Simulation summary

ZnMgTe₂ in P3m1, trigonal by DFT (LDA) => cell volume per atom 30.0 Å3/atom